DFT results

| formula | space group | case | functional | remark | result |
|---|---|---|---|---|---|
| amorphous Ga-Zn oxide (Ga:Zn = 1:5) | - | O vacancy (charge +1; the missing O was bonded to 1 Ga and 3 Zn; nearest metals Ga at 1.8 Å, Zn at 2.3 Å, Zn at 2.3 Å, Zn at 2.4 Å and Zn at 3.5 Å) | HSE06 | not checked against measurements; a learned potential made the glass | energy relative to the mean of the two neighbouring charge states (positive if this form is never stable) 0.77 eV |
| gas-phase dissociative electron attachment e⁻ + FeCp(NH2) → Fe(NH2) + Cp⁻ | - | - | ωB97M-V//ωB97X-D3(BJ) | not checked against measurements; a ground state's spin is unsure | thermochemical threshold energy at 0 K 2.05 eV |
| C2* on Si-terminated NiSi2(111) | - | - | RPBE//rev-vdW-DF2 | the same calculation in rev-vdW-DF2 missed its lab check | formation energy (against CH4(g) and H2(g)) 5.03 eV |
| amorphous Ga2O3 | - | O atom (bonded to 4 Ga; 3.19 Å from the defect) at interstitial H (charge +1; as a hydroxyl; nearest metals Ga at 2.2 Å, Ga at 2.3 Å, Ga at 2.6 Å, Ga at 2.9 Å and Ga at 2.9 Å) | HSE06 on r²SCAN geometries | such values missed their lab check; a learned potential made the glass; includes a lasting rearrangement of the glass | quadrupole coupling C_Q of ¹⁷O 2.89 MHz |
| BHF2* → BHF* + F* on Rh(111) | - | - | rev-vdW-DF2 | this method missed its lab check; only an estimate, as no saddle converged; a reactant or product has no intact minimum | energy of the transition state relative to the gas-phase reactant 0.09 eV |
| La,Ga-codoped m-ZrO2 (P21/c), 3.12% La and 3.12% Ga per cation site, compensating V_O on 1.56% of O sites | - | zero external stress, random alloy modelled by one Zr30LaGaO63 SQS | r²SCAN | not checked against measurements | mean optical permittivity 4.81 |
| monoclinic hafnium oxide | - | nitrogen on the oxygen site, O sublattice position coordinated by 3 Hf atoms, mean separation 2.08 Å, total spin magnetization 0 μB (charge state +1), 1 μB (charge state 0) | DD-r²SCAN | one charge is never the lowest (negative U); a lower electronic state was found; one vibration describes it poorly; the carrier changes its orbital on the way; from an extrapolated curve; such barriers missed their lab check, and real ones can be far lower | classical capture barrier from the configuration-coordinate curves (electron capture at charge +1) 0.00 eV |
| gaseous CHF=CF | - | name: 1,2-difluorovinyl radical | CCSD(T)//ωB97X-D3(BJ) | a ground state's spin is unsure | adiabatic ionization energy 9.82 eV |
| amorphous InGaZnO4 | - | O atom (bonded to 1 In, 1 Ga and 1 Zn; 3.08 Å from the defect) at an O vacancy holding one H (charge -1; as H on metal; the missing O was bonded to 1 In and 3 Zn; nearest metals Zn at 1.7 Å, Zn at 1.9 Å, Zn at 2.6 Å, In at 3.1 Å and Ga at 3.3 Å) | HSE06 on r²SCAN geometries | such values missed their lab check; a learned potential made the glass; metals trap two of the electrons, and in HSE06 such forms are almost never as stable as charge +1 | quadrupole coupling C_Q of ¹⁷O 5.13 MHz |
| the gas-phase dissociative electron attachment e⁻ + tBu-amd → (CH3)3CNCNC(CH3)3⁻ (as loosely held pieces) + CH3 | - | parent molecule: the neutral radical of the N,N'-di-tert-butylacetamidinato ligand | r²SCAN-D4//ωB97X-D3(BJ) | not checked against measurements | thermochemical threshold energy at 0 K 0.63 eV |
| decomposition of adsorbed SiBrCl to adsorbed SiCl and adsorbed Br on silicon-terminated TiSi(210) (indexed with b < c < a) | - | - | r²SCAN+rVV10//rev-vdW-DF2 | not checked against measurements | reaction energy (each species adsorbed separately) 0.04 eV |
| Ba2Mg3Si4 | C2/m, monoclinic | structure optimized with r2SCAN, axes chosen so that c > a > b | r²SCAN + Boltzmann transport with a constant mean free path | not checked against measurements | transverse orbital magnetoresistance Δρ/ρ (averaged over three axes, with field times mean free path at 100 T nm) 7.2 %; transverse orbital magnetoresistance Δρ/ρ (averaged over three axes, with field times mean free path at 1000 T nm) 200 %; longitudinal orbital magnetoresistance Δρ/ρ (averaged over three axes, with field times mean free path at 100 T nm) 3.3 %; longitudinal orbital magnetoresistance Δρ/ρ (averaged over three axes, with field times mean free path at 1000 T nm) 44 % |
| Σ17 (334)[1-10] symmetric tilt grain boundary in CsCl-type RuAl | - | - | RPBE | not checked against measurements | grain boundary energy 1.461 J/m² |
| the Σ43 (761)[-111] symmetric tilt grain boundary in bcc W | - | - | RPBE | the same calculation in r2SCAN missed its lab check | grain boundary energy 1.964 J/m² |
| individual CH4 molecule on an unsupported, one-atom-thick h-BN membrane perforated by removing one six-atom ring, with each of the 6 rim atoms bonded to one hydrogen atom | - | in its physisorption well on the way in | HSE06-D3(BJ) on r²SCAN+rVV10 geometries | - | computed gap between the filled and empty levels at Γ (in a periodic sheet of 72 atoms) 5.67 eV |
| adsorbed SiH4 on clean TaC(100) | - | coverage 0.78 × 10¹⁴ cm⁻², molecular state | vdW-DF2 | the same calculation in r2SCAN+rVV10 missed its lab check | adsorption energy (negative if bound) -0.18 eV |
| alpha-alumina | R-3c, rhombohedral | carbon on the oxygen site, charge 0, spin 1, about C2 symmetry, nucleus: C with 4 Al at 1.94 to 2.09 Å, part of the defect and with the most spin | DD-PBE0 on HSE06 geometries | - | isotropic ¹³C hyperfine coupling a 20.5 MHz; axial ¹³C hyperfine coupling b (A∥ = a + 2b) -35.0 MHz; net spin on the atom (in its Voronoi cell) 1.448 electrons |
| interstitial H in amorphous In-Ga-Zn oxide (In:Ga:Zn = 1:1:2) | - | - | HSE06 (relaxed in HSE06) | a learned potential made the glass; not checked against measurements; some of its traps are shallow in r2SCAN, and may ionise in a larger cell | standard deviation over sites of the energy as a hydroxyl beside two trapped electrons less that as a hydride (charge -1) 0.33 eV |
| monoclinic zirconia | P21/c, monoclinic | fluorine-nitrogen pair (F_O–N_O), charge 0, on the O site with 3 Zr at 2.05 to 2.16 Å and the O site with 4 Zr at 2.15 to 2.27 Å, atom: Zr with 5 O at 2.06 to 2.26 Å, 1 N at 2.12 Å and 1 F at 2.32 Å, 2.1 Å from the defect | r²SCAN ΔSCF | such values missed their lab check, which had only other elements | core-level Zr 3d binding-energy shift (relative to the perfect crystal) -0.29 eV; initial-state part of the Zr 3d shift (relative to the perfect crystal) -0.17 eV; final-state (screening) part of the Zr 3d shift (relative to the perfect crystal) -0.12 eV |
| an adlayer of PF3 on Ni-terminated δ-Ni2Si(100) (axes b < a < c) | - | 1.05 nm² cell | r²SCAN+rVV10//rev-vdW-DF2 | not checked against measurements | mean adsorption energy per adsorbate (negative if bound) (1.0 per nm²) -1.98 eV; mean adsorption energy per adsorbate (negative if bound) (1.9 per nm²) -1.99 eV; mean adsorption energy per adsorbate (negative if bound) (2.9 per nm²) -2.00 eV; mean adsorption energy per adsorbate (negative if bound) (3.8 per nm²) -1.95 eV; mean adsorption energy per adsorbate (negative if bound) (4.8 per nm²) -1.83 eV; mean adsorption energy per adsorbate (negative if bound) (5.7 per nm²) -1.70 eV |
| aqueous cleavage of the Si-O bond of Si(OSiH3)F2-OSiH3 (a cluster model of SiO2) by water (helped by NH4⁺) | - | with 3 extra explicit water molecules and 1 M etchant, via an associative route | ωB97M-V/C-PCM//B3LYP-D4 | this method missed its lab check; the change with temperature is unreliable | log10 of the Eyring rate per bond in s⁻¹ (80 °C, 1 mol/L of etchant) 2.0 |
| dimerized (100) face of Si0.5Ge0.5 (2×1 reconstruction, every dimer atom singly Cl-terminated) | - | reaction Cl* + SiH3Me → H* + SiH2MeCl (SiH3Me = methylsilane), 1.22 nm² surface unit cell, gas-phase pressure of 10 Pa | transition-state theory on r²SCAN+rVV10 | this method missed its lab check on sticking probabilities; one random arrangement of the alloy | log10 of the net rate per site in s⁻¹, ignoring competing reactions (150 °C) -12.1; log10 of the net rate per site in s⁻¹, ignoring competing reactions (250 °C) -9.7; log10 of the net rate per site in s⁻¹, ignoring competing reactions (350 °C) -8.0; log10 of the net rate per site in s⁻¹, ignoring competing reactions (450 °C) -6.7 |
| gas-phase reaction FeF3 → FeF2 + F | - | - | a collision-limit estimate on PBE0-D3(BJ) | not checked against measurements | log10 of an upper bound on the high-pressure rate constant in s⁻¹ (200 °C) -20.7; log10 of an upper bound on the high-pressure rate constant in s⁻¹ (300 °C) -14.3; log10 of an upper bound on the high-pressure rate constant in s⁻¹ (400 °C) -9.8 |
| polar orthorhombic (Pca21) Hf0.5Zr0.5O2 with Ce on 25% of the cation sites | - | mechanically free, single Hf12Zr12Ce8O64 SQS, monodomain, long axis as 1, polarization as 3, sign of P taken from the fluorite reference | r²SCAN | not checked against measurements; functionals disagree widely | piezoelectric constant d33 -1.5 pm/V; piezoelectric constant d33,f of a clamped film (along c) -2.85 pm/V |
| slab of Si(110) whose top-layer atoms are each capped with one H | - | etch step (*Si)SiF3 + HF(g) + HF(g) → *SiH + HF(g) + SiF4(g) (HF breaking the last Si-Si back bond, with a second HF as the proton's relay; once the site has reacted with 2 HF), 1.25 nm² slab model | RPBE//r²SCAN+rVV10 | r2SCAN+rVV10 missed its lab check on barriers | activation barrier (from the adsorbed state) 2.04 eV; transition-state energy (relative to the separated reactants) 1.84 eV |
| alpha-quartz silica | P3221, trigonal | vacancy-hydrogen pair (Va_Si–H_i), charge 0, spin 1/2, about C1 symmetry, nucleus: Si with 4 O at 1.60 to 1.62 Å, 3.6 Å from the atom with the most spin | DD-PBE0 on HSE06 geometries | - | net spin on the atom (in its Voronoi cell) 0.000 electrons |
| ring-C6 adsorbed on Mo(321) | - | ring-C6: a ring of bare carbon atoms | optB88-vdW//rev-vdW-DF2 | the same calculation in rev-vdW-DF2 missed its lab check | formation energy (against CH4(g) and H2(g)) 8.58 eV |
| gas-phase dissociation MoCl5(SMe) → MoCl4(SMe) + Cl | - | - | PBE0-D3(BJ)//ωB97X-D3(BJ) | not checked against measurements | bond dissociation energy at 0 K 1.19 eV |
| wurtzite GaN with B on 16.7% of the cation sites | - | (0001) film at +3% biaxial strain, one quasi-random Ga40B8N48 cell, single domain | r²SCAN | not checked against measurements | elastic constant C11 325 GPa; elastic constant C12 92 GPa; elastic constant C13 92 GPa; elastic constant C33 385 GPa; elastic constant C44 111 GPa |
| P substituting for Mo at the coincidence interface of tetragonal MoSi2(110) with Ta-terminated WC-type TaN(0001) | - | solute coverage 1 atom per 0.71 nm², 4:9 coincidence cell, 0.1° rotation, TaN strained 2.8% and 2.5% | PBEsol | the same calculation in r2SCAN missed its lab check; an idealized interface, with no sites tried inside the TaN; the conductor would break within itself first | Rice-Wang change in the work of separation per solute atom (negative if embrittling) (solute on the MoSi2 fracture surface) -0.58 eV |
| the gas-phase dissociative ionization e⁻ + SnF4(NH3) → SnF4⁺ + NH3 + 2 e⁻ | - | - | r²SCAN-D4//ωB97X-D3(BJ) | not checked against measurements | thermochemical threshold energy at 0 K 14.85 eV |
| wurtzite-structure Zn0.67Mg0.33O with 8.33% of its cation sites occupied by Sr | - | zero external stress, random alloy modelled by one Zn28Mg16Sr4O48 SQS | LDA | not checked against measurements | static permittivity perpendicular to c (at fixed strain) 7.86; static permittivity along c (at fixed strain) 9.07 |